r2SCAN run on In-Ga-Zn oxide (amorphous, 2:1:2 metal atomic ratio), O atom (bonded to 2 In and 2 Zn at 1.87 to 2.17 Å), defect-free, melt-quenched sample 5 (remark: such values missed their lab check; a learned potential made the glass) finished: ¹⁷O NMR quadrupolar coupling parameter C_Q = -2.24 MHz, η (EFG) = 0.44
HSE06 on r2SCAN geometries run on a-In-Ga-O (cation ratio In:Ga = 1:1), O atom (bonded to 1 In and 2 Ga at 1.83 to 2.21 Å), defect-free, melt-quenched sample 6 (remark: such values missed their lab check; a learned potential made the glass) finished: ¹⁷O NMR quadrupolar coupling parameter C_Q = 6.87 MHz
r2SCAN run on In-Ga-Zn oxide (amorphous, 1:4:1 metal atomic ratio), O atom (bonded to 3 Ga; 3.80 Å from the defect) at an O vacancy (charge 0; the missing O was bonded to 2 Ga; nearest metals Ga at 1.7 Å, Ga at 1.7 Å, Zn at 2.7 Å, Ga at 2.9 Å and Zn at 3.1 Å) (remark: such values missed their lab check; a learned potential made the glass) finished: ¹⁷O NMR quadrupolar coupling parameter C_Q = 5.02 MHz, η (EFG) = 0.81
r2SCAN run on a-In-Zn-O (cation ratio In:Zn = 1:2), O atom (bonded to 2 In and 2 Zn; 3.50 Å from the defect) at an O vacancy (charge 0; the missing O was bonded to 3 In and 2 Zn; nearest metals Zn at 1.6 Å, In at 1.9 Å, In at 2.4 Å, Zn at 2.4 Å and In at 2.7 Å) (remark: such values missed their lab check; a learned potential made the glass; includes a lasting rearrangement of the glass) finished: ¹⁷O NMR quadrupolar coupling parameter C_Q = -1.15 MHz, η (EFG) = 0.01